gaseous BiF3⁻, doublet, anion of: bismuth trifluoride / ωB97X-D3(BJ) / r(Bi-F) (center to ligand): 2.168 Å / smallest F–Bi–F bond angle: 119 degrees / maximum F–Bi–F valence angle: 122 degrees
gaseous BiF4⁺, singlet, cation of: bismuth tetrafluoride / ωB97X-D3(BJ) / r(Bi-F) (center to ligand): 1.914 Å / smallest F–Bi–F bond angle: 109 degrees / maximum F–Bi–F valence angle: 110 degrees